| Compound | Space group | Case | Theory | Result |
|---|---|---|---|---|
| LaV0.75Fe0.25O3 | P21/c | random alloy | r²SCAN+U | ⟨dNN(V–O)⟩ 2.01 angstrom; ⟨dNN(Fe–O)⟩ 2.02 angstrom |
| CuxAg1−xGaSe2 (x = 0.25) | No. 122 | chemically disordered alloy | r²SCAN | ⟨dNN(Cu–Se)⟩ 2.44 angstrom; ⟨dNN(Ag–Se)⟩ 2.64 angstrom |